Computed values

formula	symmetry	system	method	result
InSH	#187	-	HSE06	density of electronic states g(E) within roughly 0.2 eV on either side of the Fermi level 0.174 states/eV per atom; average electron speed at the Fermi level 7.016 10⁵ m/s
Co4FeRu3	#229	-	PBEsol+SOC	density of electronic states g(E) within roughly 0.2 eV on either side of the Fermi level 1.655 states/eV per atom; maximum local spin moment 3.003 μB; magnitude of the largest atomic orbital magnetic moment 0.083 μB
Hf2Sn	#139	-	HSE06	density of electronic states g(E) within roughly 0.2 eV on either side of the Fermi level 0.294 states/eV per atom; average electron speed at the Fermi level 4.439 10⁵ m/s; shear modulus (VRH average) 60.86 GPa; VRH-averaged elastic modulus E 156.1 GPa; second-order elastic constant C11 165.2 GPa; second-order elastic constant C12 120.5 GPa
LaScZn4	P6/mmm	-	SOGGA11	density of electronic states g(E) within roughly 0.2 eV on either side of the Fermi level 0.821 states/eV per atom
CoB	Pnma	-	OFR2	density of electronic states g(E) within roughly 0.2 eV on either side of the Fermi level 0.212 states/eV per atom
CdCu3O4	#160	-	r²SCAN	density of electronic states g(E) within roughly 0.2 eV on either side of the Fermi level 0.934 states/eV per atom
HfAgPtZn	I-4m2	on the lattice of HfRhPtZn	PBEsol	density of electronic states g(E) within roughly 0.2 eV on either side of the Fermi level 0.515 states/eV per atom; average electron speed at the Fermi level 3.889 10⁵ m/s; intraband plasma frequency ωp (isotropic average) 4.046 eV; unscreened plasma energy in the basal plane 4.339 eV; c-axis Drude plasma frequency 3.385 eV; directionally averaged resistivity–mean free path product 13.88 10⁻¹⁶ Ω m²
Ag3Au3O4	#166	-	PBEsol+SOC	density of electronic states g(E) within roughly 0.2 eV on either side of the Fermi level 0.705 states/eV per atom
SrMg2Sn2	#139	-	r2SCAN+SOC	density of electronic states g(E) within roughly 0.2 eV on either side of the Fermi level 0.293 states/eV per atom
PdNi2AgSn2	Cmmm	+2.4% biaxial strain in the (100) plane, other dimensions held	r2SCAN+SOC	density of electronic states g(E) within roughly 0.2 eV on either side of the Fermi level 0.520 states/eV per atom; total energy per atom referenced to zero strain 15.67 meV per atom; mean in-plane stress σ∥ (positive = tensile) 5.505 GPa
PdNi2AgIn2	#65	-	LDA	density of electronic states g(E) within roughly 0.2 eV on either side of the Fermi level 0.592 states/eV per atom
Ti2C	Cmcm	on the lattice of Ti2O	SCAN	density of electronic states g(E) within roughly 0.2 eV on either side of the Fermi level 0.549 states/eV per atom
NbMo3	#131	-	r²SCAN	density of electronic states g(E) within roughly 0.2 eV on either side of the Fermi level 0.681 states/eV per atom
Sc2O2Te	#164	-	r²SCAN	density of electronic states g(E) within roughly 0.2 eV on either side of the Fermi level 0.058 states/eV per atom
ordered Sn0.2Ge0.8	#74	+2.4% biaxial strain parallel to (100)	PBEsol	density of electronic states g(E) within roughly 0.2 eV on either side of the Fermi level 0.094 states/eV per atom; total energy per atom referenced to zero strain 10.38 meV per atom; mean in-plane stress σ∥ (positive = tensile) 2.549 GPa
IrCu3	#47	with the lattice vectors of IrRh3	WC	density of electronic states g(E) within roughly 0.2 eV on either side of the Fermi level 0.928 states/eV per atom; average electron speed at the Fermi level 3.422 10⁵ m/s